DFT results

crystal	system	functional	remark	ΔE<sub>f</sub> [eV/atom]
HfSnS<sub>4</sub>	sheet	RPBE	doubtful: it includes the strain energy of another functional's geometry	-0.87